Calculated properties

At the HSE06 level, the zinc–vacancy pair (v_{Si}–Zn_{Si}) in Si-I (charge -1, spin 1/2, about Cs symmetry, nucleus: Si with 3 Si at 2.35 to 2.39 Å and 1 Zn at 2.73 Å, 5.51 Å from the atom with the most spin) shows a net spin within the atom's Voronoi cell of 0.184 electrons, a l = 0 projected spin population in the atom's PAW sphere of 0.027 electrons, a p contribution to the site's PAW-sphere spin magnetisation of 0.065 electrons and an integrated d spin density inside the atomic PAW sphere of -0.001 electrons.